Ba2NbSbTe6 (#164) was studied in vdW-DF-cx (remark: doubtful: it includes the strain energy of another functional's geometry), where its E_form equals -0.76 eV/atom.
Within GGA-PBE, Ge2N2O (Cmc21) (remark: doubtful: it includes the strain energy of another functional's geometry) is found to have an E_form of -0.49 eV/atom.
AlGaO6Sc2 (#187) was studied in LDA (remark: doubtful: it includes the strain energy of another functional's geometry), where its E_form equals -3.33 eV/atom.
Within r²SCAN, TaRuRhAl (P4mm) is found to have an E_form of -0.73 eV/atom.